First-principles data

compound	space group	case	method	remark	result
magnesium aluminate spinel	Fd-3m, cubic	point defect Zn_Al	DD-RSH-CAM	a lower state may be missing; the host's gap may be too wide; this method missed its lab check	transition level above valence band (+1/-1) 2.31 eV; transition level below conduction band (+1/-1) 6.92 eV
molybdite (molybdenum trioxide)	-	point defect Cu_i	DD-RSH-CAM	a lower state may be missing; less sure for a partly filled d or f shell; a charge may not be stable; a less sure level; this method missed its lab check	transition level above valence band (+2/0) 3.97 eV; transition level below conduction band (+2/0) 0.69 eV; transition level above valence band (0/-1) 4.18 eV; transition level below conduction band (0/-1) 0.47 eV
2H-molybdenum diselenide	-	point defect Bi_Mo	hybrid DFT (HSE06)	spin-orbit coupling matters here, and is left out; a charge may not be stable; this method missed its lab check	transition level above valence band (+1/0) 0.00 eV; transition level below conduction band (+1/0) 1.41 eV
anatase titanium dioxide	-	point defect N_O, net spin 2 μB at charge +3 and 1 μB at charge +2, in a metastable form at charge +2	DFT (r2SCAN)	one charge is never the lowest (negative U); this method missed its lab check	transition level above valence band (+3/+2) 1.37 eV; transition level below conduction band (+3/+2) 1.15 eV
cubic Mg3CdTe4	P-43m, cubic	point defect Ge_Mg, an ordered alloy	G0W0@r²SCAN + r²SCAN+rVV10 relaxation energies	spin-orbit coupling matters here, and is left out; the host's gap may be too narrow; not converged with the cell's size; not checked against measurements	transition level above valence band (+2/+1) 1.02 eV; transition level above valence band (+1/0) 1.37 eV
cubic In4AsP3	P-43m, cubic	point defect Li_i, an ordered alloy	HSE06 + a hydrogenic model with r²SCAN's band mass	a lower state may be missing; this method missed its lab check	transition level above valence band (+1/0) 1.15 eV; transition level below conduction band (+1/0) 0.00 eV
corundum-type gallium oxide	-	point defect Ca_Ga	hybrid DFT (HSE06)	the carriers may be the host's own; a charge may not be stable; the host's gap may be too narrow; not checked against measurements	transition level above valence band (+2/+1) 0.38 eV; transition level below conduction band (+2/+1) 4.26 eV
extra Ir atom in amorphous sp²-bonded BN	-	mean over cells' lowest sites	DFT (r2SCAN)	not checked against measurements; the glass is a bond-switching model; the guest binds to a flaw of the glass in some cells	transition level above valence band (+1/0) 0.58 eV; transition level above valence band (0/-1) 1.21 eV